formula; space group; system; method; remark; result
gaseous Ni(acac)2; -; name: bis(acetylacetonato)nickel; PBE0-D3(BJ)//ωB97X-D3(BJ); "not checked against measurements; a ground state's spin is unsure"; "vertical ionization energy 7.62 eV; adiabatic ionization energy 7.66 eV"
amorphous multicomponent oxide with In, Ga and Zn cations in a mole ratio of 5:1:3; -; "O atom (bonded to 3 In and 1 Zn; 2.36 Å from the defect) at an O vacancy (charge +2; the missing O was bonded to 4 In; nearest metals In at 2.2 Å, In at 2.4 Å, In at 2.4 Å, In at 2.4 Å and Zn at 3.6 Å)"; r2SCAN; "such values missed their lab check; a learned potential made the glass; the sign means little, as η is near 1"; "quadrupole coupling C_Q of ¹⁷O 2.89 MHz; field-gradient asymmetry η 0.90"
amorphous multicomponent oxide with In, Ga and Zn cations in a mole ratio of 1:1:4; -; Zn atom (bonded to 4 O at 1.90 to 2.09 Å), quenched structure 1, no defects; HSE06 on r2SCAN geometries; "such values missed their lab check; a learned potential made the glass; the sign means little, as η is near 1"; quadrupole coupling C_Q of ⁶⁷Zn -22.9 MHz
dissociation of adsorbed SiH3OC(CH3)(CHC(CH3)(O)) into acac* and SiH3* on Rh(211); -; acac: acetylacetonate; RPBE//rev-vdW-DF2; "not checked against measurements; a lower, chelated state may have been missed; a bond is so stretched that an adsorbate may be little more than its pieces"; reaction energy (each species adsorbed separately) -1.61 eV
reaction SiCl* + H* → HCl* + Si* on Si-terminated tetragonal MoSi2(112) precovered with 14.5 O per nm²; -; supercell area of 1.24 nm²; rev-vdW-DF2; "this method missed its lab check on clean surfaces' barriers; the surface itself rearranges; the layer rearranges into a higher form than its reference, and a lower one may exist; the layer has a lower arrangement that the search missed; the barrier may be too high, as the path starts above the reactants' lowest state; may include a further rebuilding of the surface"; "activation barrier from the separately adsorbed reactants 3.58 eV; reverse activation barrier from the separately adsorbed products 0.98 eV"
gaseous InMe2(nBu); -; name: butyldimethylindium; ωB97M-V without VV10//ωB97X-D3(BJ); not checked against measurements; mean static electronic polarizability 17.1 Å³
amorphous In-Ga-Zn oxide (In:Ga:Zn = 3:2:1); -; "Ga atom (neighbours O at 1.80, 1.89 and 1.90 Å; nearest metal Zn at 2.66 Å; 1.83 Å from the defect) with the most spin in its sphere at an O vacancy holding one H (charge 0; as H on metal; the missing O was bonded to 1 Ga and 3 Zn; nearest metals Zn at 1.7 Å, Ga at 1.8 Å, Zn at 2.0 Å, In at 3.2 Å and Ga at 3.5 Å)"; LAK on r2SCAN geometries; "a learned potential made the glass; this form is never the stable one in HSE06"; "net s spin on the atom (in its PAW sphere) 0.089 electrons; net p spin on the atom (in its PAW sphere) 0.113 electrons; net d spin on the atom (in its PAW sphere) 0.009 electrons"
amorphous Si3N4 film surface with NH2 and NH site densities of 4.3 and 4.3 nm⁻², respectively; -; "reaction [C2H3O2]* + MoO2(acac)2 → acac* + [C2H3O2]MoO2(acac) (MoO2(acac)2 = bis(acetylacetonato)dioxomolybdenum) at a full inhibitor layer of acetic acid (bound by AcOH + NH2* → C2H3O2* + NH3; 4.3 per nm²), A = 1.16 nm², P = 10 Pa"; transition-state theory on rev-vdW-DF2//r2SCAN+rVV10; "not checked against measurements; a higher saddle may lie on the way; from a constrained structure, not a true saddle; its edge-sharing tetrahedra may be unusually reactive; one patch of a glass that a learned potential made; the slab has a lower form; with estimated vibrations"; "log10 of the net rate per site in s⁻¹, ignoring competing reactions (150 °C) -30.0; log10 of the net rate per site in s⁻¹, ignoring competing reactions (250 °C) -25.1; log10 of the net rate per site in s⁻¹, ignoring competing reactions (350 °C) -21.8"
Si2N2O/Si(001) interface; -; "O atom (bonded to 2 Si at 1.59 to 1.62 Å with an angle of 132°; 4.7 Å into the amorphous Si2N2O from the interface) in a stack"; PBEsol ΔSCF on HSE06 geometries; "atoms' shifts narrowly missed their lab check; one small model of the interface"; "core-level O 1s binding-energy shift (relative to the mean line inside the amorphous Si2N2O) 0.00 eV; initial-state part of the O 1s shift (relative to the mean line inside the amorphous Si2N2O) -0.04 eV; final-state (screening) part of the O 1s shift (relative to the mean line inside the amorphous Si2N2O) 0.04 eV"
uncharged aqueous species [Sn(C2H6O7P2)(OH)2(H2O)2]; -; "octahedral, singlet, ligand bound by 2 phosphoryl O, protonated at alcohol O and phosphoryl O ×2; ligand, in any protonation state: 1-hydroxyethane-1,1-diphosphonate"; ωB97M-V/SMD//B3LYP-D4 with no outer waters; -; "HOMO energy -9.968 eV; LUMO energy (may be a diffuse state) 0.133 eV; continuum solvation energy -207.1 kJ/mol; dipole moment 14.74 D"
4H-CSi; -; F replacing C, 4H polytype, charge 0, spin 1/2, on the quasi-cubic site of C, about Cs symmetry, nucleus: Si with 4 C at 1.89 to 1.90 Å, 2.65 Å from the atom with the most spin, mean of 2 alike; PBEsol on HSE06 geometries; the isotropic part lacks core polarization; "isotropic ²⁹Si hyperfine coupling a -14.1 MHz; axial ²⁹Si hyperfine coupling b (A∥ = a + 2b) -1.82 MHz"
Si(001)-(2×1):H surface; -; band of the antisymmetric B-H stretch of BH2 bonded to two Ge (one mode per cell) at the reacting site after the step BH3(g) + H* → BH2* + H2(g) (at a surface Ge atom next to Ge), 2.4 nm² surface cell; rev-vdW-DF2; the product may have lower forms; mean length of the stretching bonds 1.207 Å
gas-phase reaction SiHCl3 + (CH3)2NNH2 → SiHCl2NHN(CH3)2 + HCl; -; -; PBE0-D3(BJ)//ωB97X-D3(BJ); the same calculation in ωB97M-V missed its lab check on activation energies; activation enthalpy at 298 K (from separated reactants, singlet path) 39.0 kJ/mol
the gas-phase reaction Si(NEt2)(OMe)3 → SiH(OMe)3 + EtN=CHMe; -; -; PBE0-D3(BJ); -; "magnitude of the transition state's imaginary frequency 562 cm-1; C-H distance in the transition state (breaking bond) 1.889 Å; Si-N distance in the transition state (breaking bond) 1.917 Å; Si-H distance in the transition state (forming bond) 1.643 Å"
wurtzite ZnO; P63mc; Cu on Zn's site next to N on O's site, charge +2, spin 1, about Cs symmetry; HSE06; -; "net spin on all the Cu atoms 0.55 electrons; net spin on all the N atoms 1.00 electrons; net spin on all the O atoms 0.40 electrons; net spin on all the Zn atoms 0.05 electrons"
SiHCl2* ⟶ SiCl2* + H* at the Ni-terminated (100) facet of δ-phase Ni2Si (lattice constants b < a < c); -; -; harmonic transition-state theory on optB88-vdW//rev-vdW-DF2; the same calculation in rev-vdW-DF2 missed its lab check on barriers; "log10 of the forward rate constant in s⁻¹ (200 °C) 10.9; log10 of the forward rate constant in s⁻¹ (300 °C) 11.3; log10 of the forward rate constant in s⁻¹ (400 °C) 11.7; log10 of the backward rate constant in s⁻¹ (300 °C, per site at unit coverages) 12.5"